Simulation summary

Crystal & System & Method & Remark & Quadrupole coupling eQVzz/h of ¹⁷O [MHz] \\
\hline
β-gallia & Zn substituting for Ga adjacent to Fe substituting for Ga, charge +2, spin 3, on the Ga site with 4 O at a mean 1.84 Å and the Ga site with 6 O at a mean 2.00 Å, about C1 symmetry, nucleus: O with 3 Ga at 1.87 to 2.04 Å, 5.77 Å from the atom with the most spin & PBEsol on HSE06 geometries & the ground state is unsure; not a gapped ground state in this method; the sign means little, as η is near 1 & 0.63 \\